According to LDA on r2SCAN+rVV10 geometries, a free-standing (100) film of 6 cation layers cut from rutile (P42/mnm) TiO2 (bare) (remark: not checked against measurements; these methods wrongly put other TiO2 phases below rutile) has an energy difference ΔE relative to the bulk tetragonal rutile (P42/mnm) phase of 301.9 meV per cation.